Simulation summary

According to DFT-HSE06, Cd on Ga's site next to Fe on Ga's site in wurtzite GaN (space group P63mc) (charge -1, spin 5/2, about Cs symmetry, nucleus: Ga with 4 N at 1.94 to 1.95 Å, 3.17 Å from the atom with the most spin, mean of 2 alike, the lower in isotropic coupling's size of 2 such) has an e²qQ/h for ⁶⁹Ga of 2.52 MHz, an EFG asymmetry (Vxx − Vyy)/Vzz of 0.81, a site spin magnetisation (Voronoi-cell integration) of 0.007 electrons, a l = 0 projected spin population in the atom's PAW sphere of 0.002 electrons, a l = 1 component of the spin population in the atom's PAW sphere of 0.004 electrons and a d-orbital spin population in the atom's PAW sphere of 0.003 electrons.